Simulation summary

- Ag5CdSn2 [Pmm2, No. 25]: PET-OMAD-S (machine-learned potential) volume 19 Å³/atom
- CaHoPd2 [Fm-3m, No. 225]: DFT (PBE) (remark: not the ground state) magnetic moment per atom 0.9 Bohr magnetons per atom
- PbSnP2 [P-6m2]: PET-MAD-S 1.6 (machine-learned potential) elastic modulus C11 54.37 GPa, elastic modulus C12 74.13 GPa, elastic modulus C13 17.20 GPa, elastic modulus C33 118.8 GPa, elastic modulus C44 29.68 GPa
- BaFe2ZrO6 [P4/mmm]: r2SCAN meta-GGA volume 11 Å³/atom
- AgAlTe2 [R-3m, No. 166]: DFT (PBE) lowest zone-center optical phonon frequency (negative if imaginary) 48.92 cm^-1
- In4PAs3 [I-42m]: mBJ electron effective mass 0.06 m₀
- ZnMnS2 [Cm]: DFT (PBEsol) average Zn-site bond length (4 nearest neighbors) 2.324 angstrom
- GaAl2As3 [P3m1, No. 156], -0.8% [1-100] uniaxial strain: PET-OMAD-S+D3(BJ) (machine-learned potential) energy difference ΔE with respect to the unstrained lattice 0.454 meV atom⁻¹, tension-positive uniaxial stress -0.801 GPa
- Ge6S5Se [P-3m1, No. 164]: PET-OMAD-S (machine-learned potential) polycrystalline shear modulus in the Voigt-Reuss-Hill approximation 36.39 GPa, polycrystalline Young's modulus (Hill) 92.98 GPa, elastic modulus C11 117.0 GPa, elastic modulus C12 36.60 GPa, elastic modulus C13 56.04 GPa, elastic modulus C33 95.45 GPa
- Cs2AgYF6 [Fm-3m]: PBE0@PBE computed direct band gap 6.457 eV
- PbSrRu2O6 [Amm2]: MACE-MPA-0 (machine-learned potential) (remark: without LO-TO splitting) top zone-centre optical mode 511 cm^-1
- BiSbS3, sheet: MS2 conduction band minimum below the vacuum level 5.1 eV
- Mg4SnSiO8 [F-43m, No. 216], +3% biaxial strain in (001), no Poisson relaxation: r2SCAN meta-GGA (remark: doubtful) hole effective mass mh* harmonically averaged over directions 3.385 m₀
- hcp Hf: SevenNet-0 (machine-learned potential) (remark: without LO-TO splitting) top zone-centre optical mode 88 cm^-1
- Mn2OSe [R-3m, No. 166]: PET-OMat-S (machine-learned potential) bulk modulus B 91 GPa
- YSc2InN4 [I-4m2]: WC computed direct band gap 0.696 eV